Simulation summary

harmonic transition-state theory on rev-vdW-DF2 gives the reaction Ru(OH)* → Ru* + OH* on Ru(0001) (remark: this method missed its lab check on barriers) a log10 k<sub>fwd</sub> (s⁻¹) at 200 °C of 3.3, a log10 k<sub>fwd</sub> (s⁻¹) at 300 °C of 4.9, a log10 k<sub>fwd</sub> (s⁻¹) at 400 °C of 5.9 and a log10 k<sub>b</sub> (s⁻¹ per site, unit coverages) at 300 °C of 8.8.

harmonic transition-state theory on optB88-vdW//rev-vdW-DF2 gives MoO(OH)F<sub>2</sub>* → MoOF<sub>2</sub>* + OH* on Mo(110) (remark: the same calculation in rev-vdW-DF2 missed its lab check on barriers; the saddle has no imaginary mode on a rigid slab) a log10 k<sub>fwd</sub> (s⁻¹) at 200 °C of 9.1, a log10 k<sub>fwd</sub> (s⁻¹) at 300 °C of 9.9, a log10 k<sub>fwd</sub> (s⁻¹) at 400 °C of 10.4 and a log10 k<sub>b</sub> (s⁻¹ per site, unit coverages) at 300 °C of 6.9.

harmonic transition-state theory on RPBE//rev-vdW-DF2 predicts that SiBrI<sub>2</sub>* → SiBrI* + I* on the Si/Ti-terminated C54-TiSi<sub>2</sub>(131) surface (lattice parameters a < b < c) has a log10 k<sub>fwd</sub> (s⁻¹) at 200 °C of 12.0, a log10 k<sub>fwd</sub> (s⁻¹) at 300 °C of 12.1 and a log10 k<sub>fwd</sub> (s⁻¹) at 400 °C of 12.2.

harmonic transition-state theory on RPBE//rev-vdW-DF2 gives CHCHC* dissociation to CCHC* + H* on CH<sub>3</sub>C/Rh(111) with 4.0 CH<sub>3</sub>C species/nm² (in-plane cell area 1.01 nm²) a log10 k<sub>fwd</sub> (s⁻¹) at 200 °C of 7.3, a log10 k<sub>fwd</sub> (s⁻¹) at 300 °C of 8.3, a log10 k<sub>fwd</sub> (s⁻¹) at 400 °C of 9.1 and a log10 k<sub>b</sub> (s⁻¹ per site, unit coverages) at 300 °C of 8.5.

harmonic transition-state theory on RPBE//rev-vdW-DF2 predicts that NH* dissociation to H* and N* on the Ir(211) surface has a log10 k<sub>fwd</sub> (s⁻¹) at 200 °C of 1.0, a log10 k<sub>fwd</sub> (s⁻¹) at 300 °C of 3.1, a log10 k<sub>fwd</sub> (s⁻¹) at 400 °C of 4.6 and a log10 k<sub>b</sub> (s⁻¹ per site, unit coverages) at 300 °C of 1.3.